First-principles data

When a sheet of Sn2SeTe (-1.2% biaxial strain in its plane) is calculated with HSE12, the computed smallest direct gap is 0.829 eV.